Calculated properties

Crystal	Space group	System	Theory	Remark	Result
GdNiIn5	P4/mmm	(112) surface	DFT (r2SCAN)	-	hydrogen adsorption energy calculated with the r²SCAN functional -0.26 eV; oxygen adsorption energy calculated with the r²SCAN functional -0.89 eV; difference in adsorption energies (H minus O) at the r²SCAN level 0.63 eV
Pd2Ga	Pnma	(210) surface	DFT (r2SCAN)	-	hydrogen adsorption energy calculated with the r²SCAN functional -0.56 eV; sulfur adsorption energy calculated with the r²SCAN functional -1.15 eV; difference in adsorption energies (H minus S) at the r²SCAN level 0.59 eV
CeCu2Ge2	I4/mmm	(103) surface	DFT (r2SCAN)	-	hydrogen adsorption energy calculated with the r²SCAN functional -0.051 eV
Mn5SiB2 (001)	I4/mcm	-	DFT (r2SCAN)	-	hydrogen adsorption energy calculated with the r²SCAN functional -0.54 eV; sulfur adsorption energy calculated with the r²SCAN functional -2.52 eV; difference in adsorption energies (H minus S) at the r²SCAN level 1.98 eV
Ti4CO5 (001)	C2/m	-	DFT (r2SCAN)	-	hydrogen adsorption energy calculated with the r²SCAN functional -0.707 eV
Hf2Ni2Pd (201)	P4/mbm	-	DFT (r2SCAN)	-	hydrogen adsorption energy calculated with the r²SCAN functional -0.83 eV; sulfur adsorption energy calculated with the r²SCAN functional -2.93 eV; difference in adsorption energies (H minus S) at the r²SCAN level 2.10 eV
ZrMoAl6 (112)	P4/mmm	-	DFT (r2SCAN)	-	hydrogen adsorption energy calculated with the r²SCAN functional -0.749 eV; CO adsorption energy (r2SCAN) -1.93 eV; difference in adsorption energy (H minus CO) at the r2SCAN level 1.18 eV
Li9Ag4	Fmm2	-	DFT (r2SCAN)	−0.50 eV on another face	hydrogen adsorption energy calculated with the r²SCAN functional -0.77 eV
Zr3As (110)	P42/n	slab: large	DFT (r2SCAN)	-	hydrogen adsorption energy calculated with the r²SCAN functional -1.01 eV
hR24-WB3 (10-11)	-	-	DFT (r2SCAN)	-	hydrogen adsorption energy calculated with the r²SCAN functional -1.39 eV; OH adsorption energy (r2SCAN) -1.89 eV; difference in adsorption energy (H minus OH) at the r2SCAN level 0.50 eV
Mo3Si4	I4/mmm	-	DFT (r2SCAN)	−0.61 eV on another face	hydrogen adsorption energy calculated with the r²SCAN functional -0.34 eV
double perovskite Nd2NiRuO6 (010)	-	slab: large	DFT (r2SCAN)	-	hydrogen adsorption energy calculated with the r²SCAN functional -1.28 eV; OOH adsorption energy (r2SCAN) 2.138 eV; difference in adsorption energy (H minus OOH) at the r2SCAN level -3.42 eV
Y3Pd5 (11-21)	P-62m	-	DFT (r2SCAN)	-	hydrogen adsorption energy calculated with the r²SCAN functional -0.63 eV; sulfur adsorption energy calculated with the r²SCAN functional -2.695 eV; difference in adsorption energies (H minus S) at the r²SCAN level 2.06 eV
NbMn2 Laves phase (10-10)	-	-	DFT (r2SCAN)	-	hydrogen adsorption energy calculated with the r²SCAN functional -0.97 eV; OH adsorption energy (r2SCAN) -1.84 eV; difference in adsorption energy (H minus OH) at the r2SCAN level 0.87 eV
α-ThSi2-type LaGe2 (110)	-	slab: large	DFT (r2SCAN)	-	hydrogen adsorption energy calculated with the r²SCAN functional 0.099 eV
Ta6Ga5 (10-11)	P63/mmc	-	DFT (r2SCAN)	-	hydrogen adsorption energy calculated with the r²SCAN functional -1.11 eV; OH adsorption energy (r2SCAN) -2.16 eV; difference in adsorption energy (H minus OH) at the r2SCAN level 1.05 eV